Calculated properties

Compound  Space group  System  Method  Remark  Result
beta-Ga$_2$O$_3$  -  C interstitial, charge +1, spin 1/2, about C1 symmetry, nucleus: Ga with 3 O at 1.82 to 1.86 Å and 1 C at 1.89 Å, 1.89 Å from the atom with the most spin  PBEsol on HSE06 geometries  this charge is never the stable one; the sign means little, as η is near 1  ⁶⁹Ga quadrupolar coupling constant C$_Q$ -31.6 MHz
wurtzite GaN  P63mc  As on N's site next to Zn on Ga's site, charge 0, spin 1/2, about Cs symmetry, nucleus: Ga with 4 N at 1.93 to 1.97 Å, 3.24 Å from the atom with the most spin  PBEsol on HSE06 geometries  -  ⁶⁹Ga quadrupolar coupling constant C$_Q$ -7.56 MHz; ∫(ρ↑ − ρ↓) dV over the atom's Voronoi cell 0.000 electrons